First-principles data

compound  case  theory  remark  ΔS_r(T = 298 K, P = 1 bar) [J/(mol K)]  vibrational zero-point term in Δ_rH [kJ mol⁻¹]
metathesis reaction RhCl(CO)2 + AlI3 → RhI(CO)2 + AlClI2 in the gas phase  -  ωB97X-D3(BJ)  -  9.5  -0.1
metathesis reaction Ti(CH3)Cl3 + AlH3 → TiH(CH3)Cl2 + AlH2Cl in the gas phase  -  ωB97X-D3(BJ)  -  31.2  0.1
gas-phase reaction HfCpCl3 + cyclo[OSiH2OSiH2] → Hf(OSiH2OSiH2(cyclo[CHCHCHCHCH]))Cl3  second reactant: a molecular model of a siloxane ring of two Si; surface modeled: silica  ωB97X-D3(BJ)  -  -151.3  0.1
metathesis reaction WF6 + Zn(C2H5)2 → W(C2H5)F5 + Zn(C2H5)F in the gas phase  -  ωB97X-D3(BJ)  -  16.3  1.1
gas-phase ligand exchange Cu(iPr-amd) + Al(CH3)2Cl → CuCl + Al(iPr-amd)(CH3)2  iPr-amd: N,N'-diisopropylacetamidinate  ωB97X-D3(BJ)  -  -32.2  3.3
gas-phase reaction between WOCl4 and SiF2 yielding the insertion product WO(SiClF2)Cl3  -  ωB97X-D3(BJ)  -  -164.5  7.8
gas-phase proton-transfer reaction SiCl4 + HI → SiCl3I + HCl  -  ωB97X-D3(BJ)  -  11.5  1.5
metathesis reaction CuI + BH3 → CuH + BH2I in the gas phase  -  ωB97X-D3(BJ)  -  6.2  -6.0
metathesis reaction CuCl + BH3 → CuH + BH2Cl in the gas phase  -  ωB97X-D3(BJ)  -  5.0  -4.4
gas-phase proton-transfer reaction MoOCl3 + CH3OH → MoO(CH3O)Cl2 + HCl  -  ωB97X-D3(BJ)  -  -21.7  -9.9
formation of MoH(OH)Cl4 from MoCl4 and H2O by gas-phase oxidative addition  -  ωB97X-D3(BJ)  -  -161.0  6.5
gas-phase reaction Si(CH3)3(OCH3) + cyclo[NHSiH2NHSiH2] → Si(CH3)3(cyclo[NSiH2NHSiH2]) + CH3OH  second reactant: a molecular model of a silazane ring of two Si; surface modeled: silicon nitride  ωB97X-D3(BJ)  a structure keeps a stray imaginary mode  7.0  0.1
metathesis reaction NbBr5 + Al(CH3)3 → Nb(CH3)Br4 + Al(CH3)2Br in the gas phase  -  ωB97X-D3(BJ)  -  15.7  3.6
gas-phase abstraction from ZrCl4 by SiH3 to form ZrCl3 and SiH3Cl  -  ωB97X-D3(BJ)  -  12.8  8.8
gas-phase abstraction Ir(MeCp)(chd) + CH3 → Ir(cyclo[C(CH2)CHCHCHCH])(chd) + CH4  chd: 1,3-cyclohexadiene  ωB97X-D3(BJ)  -  -7.9  3.6
gas-phase protolysis Rh(C2H4)2Cp + CH3OH → Rh(C2H4)2(CH3O) + CpH  -  ωB97X-D3(BJ)  -  13.5  -8.0
gas-phase reaction Hf(CH3O)(MeCp)2(CH3) + cyclo[NHSiH2NHSiH2] → Hf(cyclo[NSiH2NHSiH2])(MeCp)2(CH3) + CH3OH  second reactant: a molecular model of a silazane ring of two Si; surface modeled: silicon nitride  ωB97X-D3(BJ)  a structure keeps a stray imaginary mode  -21.1  3.0
gas-phase reaction MoOCl4 + HOSiH2OSiH2OH → MoO(OSiH2OSiH2OH)Cl3 + HCl  second reactant: a molecular model of a pair of neighbouring silanols; surface modeled: silica  ωB97X-D3(BJ)  the new group bends back onto the metal, which a surface may not allow  -53.5  -7.1
the gas-phase reaction Hf(CH3O)3Cp + Si(NH2)4 → Hf(NHSi(NH2)3)(CH3O)2Cp + CH3OH  second reactant: a molecular model of an amino group; surface modeled: silicon nitride  ωB97X-D3(BJ)  the new group bends back onto the metal, which a surface may not allow  -44.5  4.9
the gas-phase silylation RhCl(CO)2 + SiH4 → Rh(SiH3)(CO)2 + HCl  -  ωB97X-D3(BJ)  -  5.3  -2.9
the gas-phase reaction SiCl3(CH2CH2CH3) + HOSiH2OSiH2OH → SiCl2(CH2CH2CH3)(OSiH2OSiH2OH) + HCl  second reactant: a molecular model of a pair of neighbouring silanols; surface modeled: silica  ωB97X-D3(BJ)  -  -45.8  -8.0
gas-phase addition of HI to WOF4 to form W(OH)F4I  -  ωB97X-D3(BJ)  -  -126.8  12.7
gas-phase abstraction from Al(C2H5)3 by OH to form Al(CH3CH)(C2H5)2 and H2O  -  ωB97X-D3(BJ)  -  15.1  0.7
metathesis reaction RhCl3 + AlH(CH3)2 → RhHCl2 + Al(CH3)2Cl in the gas phase  -  ωB97X-D3(BJ)  a ground state's spin is unsure  16.8  1.5